Simulation summary

NH-covered TiN(111) with one group on every site that the next nitrogen layer would occupy, reaction N-H* + RuO4 → N* and (RuO4·H)*, supercell area 0.93 nm², p_gas = 10 Pa by transition-state theory on r2SCAN+rVV10 (remark: this method missed its lab check on sticking probabilities; a structure isn't fully relaxed; includes a rearrangement of the surface; the product can fall back, so it assumes a further step that takes 1 s) → base-10 logarithm of the per-site net rate in s⁻¹ at 150 °C, assuming no competing reactions 1.2, base-10 logarithm of the per-site net rate in s⁻¹ at 250 °C, assuming no competing reactions 1.1, base-10 logarithm of the per-site net rate in s⁻¹ at 350 °C, assuming no competing reactions 1.0, base-10 logarithm of the per-site net rate in s⁻¹ at 450 °C, assuming no competing reactions 1.0
a-HfO2 with a surface OH coverage of 6.7 per nm², reaction [C2H5O]* + Ru(EtCp)2 → EtCp* + [C2H5O]Ru(EtCp) (Ru(EtCp)2 = bis(ethylcyclopentadienyl)ruthenium) at a full inhibitor layer of ethanol (bound by EtOH + OH* → C2H5O* + H2O; 5.9 per nm²), less one molecule per cell,, supercell area 1.19 nm², p_gas = 10 Pa by transition-state theory on rev-vdW-DF2//r2SCAN+rVV10 (remark: not checked against measurements; from a constrained structure, not a true saddle; one patch of a glass that a learned potential made; the final products' energy is unknown; with estimated vibrations) → base-10 logarithm of the per-site net rate in s⁻¹ at 150 °C, assuming no competing reactions -58.9, base-10 logarithm of the per-site net rate in s⁻¹ at 250 °C, assuming no competing reactions -48.0, base-10 logarithm of the per-site net rate in s⁻¹ at 350 °C, assuming no competing reactions -40.6
bare tungsten(110), reaction SiH3(NiPr2) → SiH3* + NiPr2* (SiH3(NiPr2) = (diisopropylamino)silane) at a full inhibitor layer of butanethiol (bound by BuSH → C4H9* + S* + ½ H2; 2.7 per nm²), supercell area 1.48 nm², p_gas = 10 Pa by transition-state theory on r2SCAN+rVV10 (remark: not checked against measurements; an unconfirmed saddle; the inhibitors move aside, over an unknown barrier; the product can fall back, so it assumes a further step that takes 1 s; with estimated vibrations) → base-10 logarithm of the per-site net rate in s⁻¹ at 150 °C, assuming no competing reactions -20.9, base-10 logarithm of the per-site net rate in s⁻¹ at 250 °C, assuming no competing reactions -17.7, base-10 logarithm of the per-site net rate in s⁻¹ at 350 °C, assuming no competing reactions -17.2
bare molybdenum(110), reaction Hf(NMe2)4 → C8H23HfN4* + H* (by C-H scission; Hf(NMe2)4 = tetrakis(dimethylamido)hafnium) at a full inhibitor layer of butylphosphonic acid (bound by BuPO3H2 → PC4H10O3* + ½ H2; 5.9 per nm²), less one molecule per cell,, supercell area 1.54 nm², p_gas = 10 Pa by transition-state theory on r2SCAN+rVV10 (remark: not checked against measurements; a structure isn't fully relaxed; from a constrained structure, not a true saddle; the final products' energy is unknown; the inhibitors move aside, over an unknown barrier; the reference layer relaxed to a lower form; with estimated vibrations) → base-10 logarithm of the per-site net rate in s⁻¹ at 150 °C, assuming no competing reactions -81.3, base-10 logarithm of the per-site net rate in s⁻¹ at 250 °C, assuming no competing reactions -67.0, base-10 logarithm of the per-site net rate in s⁻¹ at 350 °C, assuming no competing reactions -57.2
methylated a-SiO2 (SiOCH model) with 2.8 Si-CH3 and 1.4 OH per nm², reaction O-H* + Hf(NMe2)4 → O-Hf(NMe2)3* + HNMe2 (Hf(NMe2)4 = tetrakis(dimethylamido)hafnium) at a full inhibitor layer of butylphosphonic acid (bound by BuPO3H2 + OH* → PC4H10O3* + H2O; 0.7 per nm²), supercell area 1.45 nm², p_gas = 10 Pa by transition-state theory on rev-vdW-DF2//r2SCAN+rVV10 (remark: not checked against measurements; from a constrained structure, not a true saddle; one patch of a glass that a learned potential made; the slab may have a lower form; the top may be a constrained point on the way into the layer; with estimated vibrations) → base-10 logarithm of the per-site net rate in s⁻¹ at 150 °C, assuming no competing reactions -3.5, base-10 logarithm of the per-site net rate in s⁻¹ at 250 °C, assuming no competing reactions -3.8, base-10 logarithm of the per-site net rate in s⁻¹ at 350 °C, assuming no competing reactions -4.1
amorphous Si3N4 surface with 4.3 NH2 nm⁻² and 4.3 NH nm⁻², reaction N-H* + Ru(tmm)(CO)3 → N-Ru(CO)3(tmm·H)* (Ru(tmm)(CO)3 = tricarbonyl(trimethylenemethane)ruthenium) at a full inhibitor layer of acetic acid (bound by AcOH + NH2* → C2H3O2* + NH3; 4.3 per nm²), less one molecule per cell,, supercell area 1.16 nm², p_gas = 10 Pa by transition-state theory on HSE06-D3(BJ)//r2SCAN+rVV10 (remark: not checked against measurements; from a constrained structure, not a true saddle; its edge-sharing tetrahedra may be unusually reactive; one patch of a glass that a learned potential made; the product can fall back, so it assumes a further step that takes 1 s; the slab has a lower form; the true top may be higher; with estimated vibrations) → base-10 logarithm of the per-site net rate in s⁻¹ at 150 °C, assuming no competing reactions -20.7, base-10 logarithm of the per-site net rate in s⁻¹ at 250 °C, assuming no competing reactions -19.3, base-10 logarithm of the per-site net rate in s⁻¹ at 350 °C, assuming no competing reactions -18.4
amorphous WO3 with 4.1 OH/nm² (model of the native oxide on W), reaction [C4H9O3P]H* + Ru(EtCp)2 → [C4H9O3P]Ru(EtCp)* + EtCpH (Ru(EtCp)2 = bis(ethylcyclopentadienyl)ruthenium) at a full inhibitor layer of butylphosphonic acid (bound by BuPO3H2 + OH* → PC4H10O3* + H2O; 1.4 per nm²), supercell area 1.46 nm², p_gas = 10 Pa by transition-state theory on HSE06-D3(BJ)//r2SCAN+rVV10 (remark: not checked against measurements; its electronic state is in doubt; may be too low, as electrons probably enter the slab's coarsely sampled conduction band; one patch of a glass that a learned potential made; with estimated vibrations) → base-10 logarithm of the per-site net rate in s⁻¹ at 150 °C, assuming no competing reactions -24.7, base-10 logarithm of the per-site net rate in s⁻¹ at 250 °C, assuming no competing reactions -20.2, base-10 logarithm of the per-site net rate in s⁻¹ at 350 °C, assuming no competing reactions -17.1
a-Al2O3 with a surface OH coverage of 7.2 per nm², reaction O-H* + MoO2Cl2 → O-MoO2Cl* + HCl at a full inhibitor layer of 2,2,6,6-tetramethyl-3,5-heptanedione (enol) (bound by Hthd + OH* → C11H19O2* + H2O; 1.8 per nm²), less one molecule per cell,, supercell area 1.11 nm², p_gas = 10 Pa by transition-state theory on HSE06-D3(BJ)//r2SCAN+rVV10 (remark: not checked against measurements; one patch of a glass that a learned potential made; the slab has a lower form; with estimated vibrations) → base-10 logarithm of the per-site net rate in s⁻¹ at 250 °C, assuming no competing reactions 4.2, base-10 logarithm of the per-site net rate in s⁻¹ at 400 °C, assuming no competing reactions 4.2, base-10 logarithm of the per-site net rate in s⁻¹ at 550 °C, assuming no competing reactions 4.1
bare Ru(0001), reaction [C4H9S]* + Ru(dmpd)2 → dmpd* + [C4H9S]Ru(dmpd) (Ru(dmpd)2 = bis(2,4-dimethylpentadienyl)ruthenium) at a full inhibitor layer of butanethiol (bound by BuSH → C4H9S* + ½ H2; 5.7 per nm²), less one molecule per cell,, 1.57 nm² cell, gas at 10 Pa by transition-state theory on r2SCAN+rVV10 (remark: not checked against measurements; from a constrained structure, not a true saddle; the final products' energy is unknown; with estimated vibrations) → base-10 logarithm of the per-site net rate in s⁻¹ at 150 °C, assuming no competing reactions -67.0, base-10 logarithm of the per-site net rate in s⁻¹ at 250 °C, assuming no competing reactions -54.7, base-10 logarithm of the per-site net rate in s⁻¹ at 350 °C, assuming no competing reactions -46.4
a-TiO2 with a surface OH coverage of 4.1 per nm², reaction C3H9Si* + H2 → C3H10Si + H* at a full inhibitor layer of (dimethylamino)trimethylsilane (bound by SiMe3(NMe2) + H* → SiC3H9* + C2H7N; 3.4 per nm²), supercell area 1.46 nm², p_gas = 10 Pa by transition-state theory on ωB97M-V//r2SCAN+rVV10 (remark: r2SCAN+rVV10 missed its lab check on layers' densities and losses; one patch of a glass that a learned potential made; with estimated vibrations) → base-10 logarithm of the per-site net rate in s⁻¹ at 150 °C, assuming no competing reactions -25.2, base-10 logarithm of the per-site net rate in s⁻¹ at 250 °C, assuming no competing reactions -19.9, base-10 logarithm of the per-site net rate in s⁻¹ at 350 °C, assuming no competing reactions -16.3, base-10 logarithm of the per-site net rate in s⁻¹ at 450 °C, assuming no competing reactions -13.7
hydroxylated (-111) surface of monoclinic ZrO2, with 4.5 bridging OH groups per nm², reaction O-H* + RuCpEt(CO)2 → O-Ru(C5H5)(CO)2* + C2H6 (RuCpEt(CO)2 = dicarbonyl(cyclopentadienyl)(ethyl)ruthenium), supercell area 1.33 nm², p_gas = 10 Pa by transition-state theory on r2SCAN+rVV10 (remark: this method missed its lab check on sticking probabilities; the saddle may be that of another motion; with estimated vibrations) → base-10 logarithm of the per-site net rate in s⁻¹ at 150 °C, assuming no competing reactions -11.7, base-10 logarithm of the per-site net rate in s⁻¹ at 250 °C, assuming no competing reactions -9.6, base-10 logarithm of the per-site net rate in s⁻¹ at 350 °C, assuming no competing reactions -8.2, base-10 logarithm of the per-site net rate in s⁻¹ at 450 °C, assuming no competing reactions -7.1
bare copper(110), reaction [C4H9S]* + Hf(NMe2)4 → NMe2* + [C4H9S]Hf(NMe2)3 (Hf(NMe2)4 = tetrakis(dimethylamido)hafnium) at a full inhibitor layer of butanethiol (bound by BuSH → C4H9S* + ½ H2; 5.6 per nm²), less one molecule per cell,, supercell area 1.08 nm², p_gas = 10 Pa by transition-state theory on r2SCAN+rVV10 (remark: not checked against measurements; a higher saddle may lie on the way; a surface atom is drawn up, over an unknown barrier; an inhibitor lifts off the surface, over an unknown barrier; from a constrained structure, not a true saddle; the true top may be higher; with estimated vibrations) → base-10 logarithm of the per-site net rate in s⁻¹ at 150 °C, assuming no competing reactions -27.1, base-10 logarithm of the per-site net rate in s⁻¹ at 250 °C, assuming no competing reactions -23.0, base-10 logarithm of the per-site net rate in s⁻¹ at 350 °C, assuming no competing reactions -20.1
Cu2O(100) with 5.6 bridging OH per 100 Å² (model for the native oxide on copper), reaction RuCpEt(CO)2 → C9H9O2Ru* + H* (by C-H scission; RuCpEt(CO)2 = dicarbonyl(cyclopentadienyl)(ethyl)ruthenium), supercell area 1.43 nm², p_gas = 10 Pa by transition-state theory on rev-vdW-DF2//r2SCAN+rVV10 (remark: this method missed its lab check on sticking probabilities; a by-product's leaving isn't counted; the product can fall back, so it assumes a further step that takes 1 s; with estimated vibrations) → base-10 logarithm of the per-site net rate in s⁻¹ at 150 °C, assuming no competing reactions -9.3, base-10 logarithm of the per-site net rate in s⁻¹ at 250 °C, assuming no competing reactions -8.5, base-10 logarithm of the per-site net rate in s⁻¹ at 350 °C, assuming no competing reactions -9.3, base-10 logarithm of the per-site net rate in s⁻¹ at 450 °C, assuming no competing reactions -9.9
Si(100)-2×1:H, with a single H on every dimer atom, reaction Ru(PhEt)(Et-chd) → Ru(PhEt)* + Et-chd (Ru(PhEt)(Et-chd) = (1-ethyl-1,4-cyclohexadiene)(ethylbenzene)ruthenium), supercell area 1.18 nm², p_gas = 10 Pa by transition-state theory on rev-vdW-DF2//r2SCAN+rVV10 (remark: this method missed its lab check on sticking probabilities; a lower path may exist; from a constrained structure, not a true saddle; other bonds change too; with estimated vibrations) → base-10 logarithm of the per-site net rate in s⁻¹ at 150 °C, assuming no competing reactions -3.0, base-10 logarithm of the per-site net rate in s⁻¹ at 250 °C, assuming no competing reactions -3.2, base-10 logarithm of the per-site net rate in s⁻¹ at 350 °C, assuming no competing reactions -3.3, base-10 logarithm of the per-site net rate in s⁻¹ at 450 °C, assuming no competing reactions -3.4